Computed values

Compound & Space group & Functional & Remark & Energy of mixing ΔE$_{mix}$ (reference states: Nb$_{2}$V$_{2}$B$_{3}$ and Nb$_{2}$Zr$_{2}$B$_{3}$, both in space group C2/m) [meV/atom] \\
\hline
Nb$_{2}$ZrVB$_{3}$ & Cm & optB86b-vdW & doubtful: it includes the strain energy of another functional's geometry & 45.41 \\